Calculated properties

* La<sub>3</sub>Ni<sub>4</sub>Si<sub>4</sub> [Immm, #71], (114) face: PET-MAD, on structures that it relaxed and DFT didn't (remark: on (114), next to Ni) energy barrier for H<sub>2</sub>(ads) dissociation from a machine learning force field (MLFF), with structures optimised by the same model 0.00 eV
* Hf2Ti2N3 [C2/m], (31-1) surface: PET-MAD, on structures that it relaxed and DFT didn't (remark: on (31−1), next to Ti) energy barrier for H<sub>2</sub>(ads) dissociation from a machine learning force field (MLFF), with structures optimised by the same model 0.13 eV, MLIP transition-state energy for H<sub>2</sub> dissociation on MLIP-relaxed structures -0.08 eV
* iron monoboride (FeB) [Cmcm, #63], (111) face: PET-MAD, on structures that it relaxed and DFT didn't (remark: on (111), next to Fe) energy barrier for H<sub>2</sub>(ads) dissociation from a machine learning force field (MLFF), with structures optimised by the same model 0.07 eV, MLIP transition-state energy for H<sub>2</sub> dissociation on MLIP-relaxed structures -0.58 eV